At the PBEsol level, Al3BN3P (No. 156) (on the lattice of Ga3BN3P) shows a calculated smallest direct gap of 1.071 eV.

According to vdW-DF-cx, RbVBr6 (C2/m) has a calculated smallest direct gap of 0.344 eV.

According to HSE06+D3(BJ), Sn3S5Se (No. 157) (-1.5% biaxial strain in the (0001) plane) has a calculated smallest direct gap of 2.408 eV, an energy relative to the unstrained cell of 5.354 meV/atom and a mean in-plane stress, positive in tension of -2.628 GPa.

At the r²SCAN level, Sc2AlF9 (P-3m1) (-0.8% biaxial strain in the (0001) plane) shows a calculated smallest direct gap of 7.225 eV.

According to HSE06, CdZn3S3Te (No. 156) (+0.75% uniaxial strain along [1-100]) has a calculated smallest direct gap of 1.110 eV, an energy relative to the unstrained cell of 0.288 meV/atom and a uniaxial stress, positive in tension of 0.526 GPa.

According to TASK, rock-salt MgSe (Fm-3m) (at 6 GPa) has a calculated smallest direct gap of 5.698 eV. Experimentally, MgSe (zincblende, F-43m) at ambient pressure has a band gap of 4.0 eV.

At the HSEsol+SOC level, CdHg3O4 (Pm) (+2% biaxial strain in the (010) plane) shows a calculated smallest direct gap of 1.959 eV.

According to evGW0@r²SCAN, Na2CaCl4 (No. 12) has a calculated smallest direct gap of 8.624 eV.

According to DD-RSH-CAM, CsCaSb (P4/nmm) (on the lattice of CsSrSb) has a calculated smallest direct gap of 2.138 eV.

At the rev-vdW-DF2 level, Cs5H3F2 (No. 12) shows a calculated smallest direct gap of 2.614 eV.

At the HSE06 level, cotunnite-type BaH2 shows a calculated smallest direct gap of 4.360 eV.

According to HISS, Ga6AlSb7 (No. 119) has a calculated smallest direct gap of 1.200 eV.

At the GW (G₀W₀@r²SCAN) level, InAl4P5 (I-4) shows a calculated smallest direct gap of 2.922 eV.

At the evGW0@PBEsol level, SrAuF5 (No. 2) shows a calculated smallest direct gap of 7.138 eV.

According to HSE06, Cs3TlF4 (R3m) has a calculated smallest direct gap of 5.800 eV.

At the HSE06 level, TiGeO4 (No. 65) (+1.5% uniaxial strain along [001], other dimensions held) shows a calculated smallest direct gap of 2.810 eV.